Computed values

formula; space group; case; theory; conduction band minimum below the vacuum level [eV]
orthorhombic Hg2ZnTe3 (010); Imm2, #44; 20.6 Å film; DFT-PBEsol; 4.60